Calculated properties

Crystal & Symmetry & Method & Remark & net magnetization [Bohr magnetons per atom] \\
\hline
TaMnIr2 & No. 123 & r2SCAN & - & 0.00 \\
In16BiAs15 & I-43m & HSEsol & - & 0.00 \\
NaY2NS2 & No. 164 & r2SCAN & - & 0.00 \\
anti-NiAs-type NbN & - & PBEsol & - & 0.00 \\
Tm2Cu2Hg & No. 127 & r2SCAN & 4f moments left out & 0.03 \\
BaSn2 & No. 164 & rev-vdW-DF2 & - & 0.00 \\
SrNi3Ge2 & No. 194 & r2SCAN & - & 0.00 \\
La4FeSi5O18 & Pm & r2SCAN & the magnetic order is undecided & 0.14 \\
InIBr & No. 5 & r2SCAN+rVV10 & - & 0.00 \\
Ti4As2O11 & No. 15 & r2SCAN & - & 0.00 \\
HgZn8Fe3(PO4)8 & No. 2 & r2SCANh & the magnetic order is undecided & 0.23 \\
TaNb2O6 & No. 136 & r2SCAN & - & 0.00 \\